Q: What does PBEsol give for orthorhombic IrNbHf2O8 (Cmm2) (remark: without LO-TO splitting)?
A: The top zone-centre optical mode is 783 1/cm.

Q: What does LDA give for hexagonal AlAuCa (P-62m) (in the CaCuAl lattice)?
A: The computed band gap Eg is 0.0 eV.